When the reaction O-WF5* + NH3 → O-WF4(NH2)* + HF (co-reactant's ligand exchange; following O-H* + WF6 → O-WF5* + HF; the grafted W is bonded to one O of the surface) on low-cristobalite SiO$_2$(101) with 4.9 single silanol groups per square nanometre (1.63 nm² cell) is calculated with transition-state theory on HSE06-D3(BJ)//r2SCAN+rVV10 (remark: r2SCAN+rVV10 missed its lab check on barriers; a higher saddle may lie on the way; a lower path may exist; the products lie above the transition state), the log10 of the surface reaction rate constant in s⁻¹, starting from the adsorbed state, at 300 °C is 3.8 and the log10 of the surface reaction rate constant in s⁻¹, starting from the adsorbed state, at 400 °C is 5.1.
We ran transition-state theory on HSE06-D3(BJ)//r2SCAN+rVV10 on the reaction BH2* → BH* + H* (decomposition of an adsorbed fragment; the group's H moves to a surface Si atom that is three or more bonds from its site, and its B atom bonds to a surface Si atom that is two bonds from its site) at the two atoms of one dimer (Si-BH2 and Si-H) on otherwise clean silicon (001)-(2×1) surface (2.36 nm² cell) (remark: r2SCAN+rVV10 missed its lab check on barriers; a bare dimer is flat rather than buckled in some state; a spin crossing wasn't calculated; a structure isn't fully relaxed; its electronic state is in doubt; the surface rearranged as it relaxed) and found that its log10 of k in 1/s for the activated step at a temperature of 400 °C is -0.5, its log10 of k in 1/s for the activated step at a temperature of 600 °C is 2.7, its log10 of k in 1/s for the activated step at a temperature of 800 °C is 4.8 and its log10 of k in 1/s for the activated step at a temperature of 1000 °C is 6.2.
When the reaction SiH4(g) → SiH3* + H* (dissociative adsorption; SiH3 goes to the Ge atom and H to the Si atom) at the two atoms of one dimer (bare Si and bare Ge) on otherwise H-covered Si(001)-2×1 (2.36 nm² cell) is calculated with transition-state theory on ωB97M-V//r2SCAN+rVV10 with a CCSD(T) cluster correction (remark: r2SCAN+rVV10 missed its lab check on barriers), the log10 of the surface reaction rate constant in s⁻¹, starting from the adsorbed state, at 800 °C is 10.3.